First-principles data

When CoNiCu (space group P3m1) (-3% uniaxial strain along [1-100]) is calculated with DFT (PBE), the DOS near E_F (about ±0.2 eV) is 1.116 states/eV per atom, the mean magnitude of the group velocity on the Fermi surface is 2.911 10⁵ m/s, the spin polarisation in the vicinity of the Fermi level is -69.11 %, the max. atomic spin moment m_s is 1.647 Bohr magnetons, the strain energy per atom is 6.808 meV per atom and the stress along the uniaxial loading direction (positive for tension) is -6.652 GPa.
We ran WC on WMoRu2Co4 (space group Amm2) (+3% biaxial strain in the (001) plane) and found that its DOS near E_F (about ±0.2 eV) is 0.887 states/eV per atom.
When Ti₂Rh₃Co₃ (space group P4̄m2) is calculated with DFT (PBE), the DOS near E_F (about ±0.2 eV) is 1.210 states/eV per atom, the spin polarisation in the vicinity of the Fermi level is -22.96 % and the max. atomic spin moment m_s is 0.702 Bohr magnetons.
We ran DFT (PBE) on B2 WMo (space group Pm-3m) and found that its DOS near E_F (about ±0.2 eV) is 0.520 states/eV per atom, its mean magnitude of the group velocity on the Fermi surface is 6.226 10⁵ m/s, its intraband plasma frequency ω_p (isotropic average) is 7.363 eV and its orientationally averaged ρλ figure of merit is 7.346 10⁻¹⁶ Ω m².
We ran r2SCAN meta-GGA on Ti₆BSi₂ (space group P6̄2m) (+3% biaxial strain in the (0001) plane) and found that its DOS near E_F (about ±0.2 eV) is 0.564 states/eV per atom.
We ran DFT-LDA on Cs₄GaVAs₄ (space group I222) (-3.6% biaxial strain in the (010) plane) and found that its DOS near E_F (about ±0.2 eV) is 0.171 states/eV per atom and its max. atomic spin moment m_s is 0.000 Bohr magnetons.
When Ag₂AuAsCl₆ (space group Fm3̄m) is calculated with DFT (PBEsol), the DOS near E_F (about ±0.2 eV) is 0.158 states/eV per atom.
When MnNiP (space group P6̄2m) (+3% biaxial strain in the (0001) plane) is calculated with DFT (PBEsol), the DOS near E_F (about ±0.2 eV) is 0.684 states/eV per atom, the spin polarisation in the vicinity of the Fermi level is -71.25 % and the max. atomic spin moment m_s is 2.214 Bohr magnetons.
We ran DFT (PBEsol) on Pt₃NiGe₂Si₂ (space group Pm) and found that its DOS near E_F (about ±0.2 eV) is 0.273 states/eV per atom.
We ran DFT (PBE) on BaCaCd₄Sb₄ (space group P2/m) (+4.5% uniaxial strain along [010]) (remark: doubtful) and found that its DOS near E_F (about ±0.2 eV) is 0.042 states/eV per atom.
When Cs-I is calculated with DFT (PBEsol), the DOS near E_F (about ±0.2 eV) is 1.282 states/eV per atom and the mean magnitude of the group velocity on the Fermi surface is 5.317 10⁵ m/s.
We ran DFT (PBE) on TaNbCN (space group P3m1) (+1% biaxial strain in the (0001) plane, other dimensions held) and found that its DOS near E_F (about ±0.2 eV) is 0.430 states/eV per atom, its mean magnitude of the group velocity on the Fermi surface is 4.455 10⁵ m/s, its strain energy per atom is 4.930 meV per atom and its half-trace of the in-plane stress tensor (compression negative) is 7.279 GPa.
When tetragonal Mo₂N is calculated with WC, the DOS near E_F (about ±0.2 eV) is 0.664 states/eV per atom.
We ran r2SCAN+D3(BJ) on HgInSSe (space group P6̄m2) and found that its DOS near E_F (about ±0.2 eV) is 0.253 states/eV per atom and its mean magnitude of the group velocity on the Fermi surface is 7.919 10⁵ m/s.
When TiVO4 (space group I-4m2) (+0.75% biaxial strain in the (110) plane) is calculated with DFT (PBEsol), the DOS near E_F (about ±0.2 eV) is 0.523 states/eV per atom, the spin polarisation in the vicinity of the Fermi level is 89.83 %, the max. atomic spin moment m_s is 0.912 Bohr magnetons, the strain energy per atom is 0.680 meV per atom and the half-trace of the in-plane stress tensor (compression negative) is 1.489 GPa.
We ran r2SCAN meta-GGA on TaSiC2 (space group P3m1) and found that its DOS near E_F (about ±0.2 eV) is 0.496 states/eV per atom and its mean magnitude of the group velocity on the Fermi surface is 3.230 10⁵ m/s.
When GaSb (space group I-4m2) is calculated with WC, the DOS near E_F (about ±0.2 eV) is 0.407 states/eV per atom and the mean magnitude of the group velocity on the Fermi surface is 11.79 10⁵ m/s.
When NbSbBr (space group P-6m2) (-0.5% biaxial strain in the (0001) plane) is calculated with DFT-LDA, the DOS near E_F (about ±0.2 eV) is 0.690 states/eV per atom.
When HfNb₂CN₂ (space group P3m1) (+3% biaxial strain in the (0001) plane) is calculated with r2SCAN meta-GGA, the DOS near E_F (about ±0.2 eV) is 0.374 states/eV per atom.
When PbPd₂O₃ (space group Cmmm) is calculated with SCAN, the DOS near E_F (about ±0.2 eV) is 0.468 states/eV per atom.
We ran rVV10 on ErBaPI₂ (space group P6̄m2) (at 6 GPa) and found that its DOS near E_F (about ±0.2 eV) is 1.047 states/eV per atom, its spin polarisation in the vicinity of the Fermi level is -84.78 % and its max. atomic spin moment m_s is 2.594 Bohr magnetons.
We ran DFT-LDA on Cd₂AsI (space group R3̄m) and found that its DOS near E_F (about ±0.2 eV) is 0.238 states/eV per atom, its mean magnitude of the group velocity on the Fermi surface is 6.570 10⁵ m/s, its G_H is 19.18 GPa, its E_VRH is 51.36 GPa, its elastic modulus C11 is 82.84 GPa and its elastic modulus C12 is 41.50 GPa.
When PtCdSb3 (space group I4mm) is calculated with DFT (PBEsol), the DOS near E_F (about ±0.2 eV) is 0.508 states/eV per atom.
We ran r2SCAN meta-GGA on AlCu (space group P4/mmm) and found that its DOS near E_F (about ±0.2 eV) is 0.283 states/eV per atom and its mean magnitude of the group velocity on the Fermi surface is 9.451 10⁵ m/s.